compound & system & functional & result \\
\hline
Si-I & complex of a boron substitutional and interstitial oxygen (B$_\text{Si}$–O$_\text{i}$), defect charge -1, near-Cs geometry, strictly C1 & HSE06 at r2SCAN's lattice & average distance between the defect O and its 2 neighbouring Si atoms in a supercell of 64 lattice sites sampled at a single k-point 1.608 Å; average distance between the defect B and its 4 neighbouring Si atoms in a supercell of 64 lattice sites sampled at a single k-point 2.067 Å \\
4H-SiC & complex of a germanium substitutional on silicon and an oxygen substitutional on carbon (Ge$_\text{Si}$–O$_\text{C}$), 4H structure, charge state 0, defect point group C1 & HSE06 at r2SCAN's lattice & mean O–Si distance (defect O to 2 Si neighbours) 1.672 Å \\